DFT results

We ran rev-vdW-DF2 on r2SCAN+rVV10 geometries on one NH3 molecule in ordinary-density a-SiO2 constructed with a bond-switching algorithm (at one cell's lowest site, centred 2.28 Å from the nearest atom of the undisturbed glass, closest contact N to Si 2.01 Å) (remark: not checked against measurements; the glass is a bond-switching model) and found that its solution energy (from the free gas, negative if bound) is -0.61 eV.

We ran r²SCAN on Ge on Ni's site in NiAl (Pm-3m) (remark: not checked against measurements) and found that its solution energy (against bulk Ge and bulk Ni) is 2.52 eV.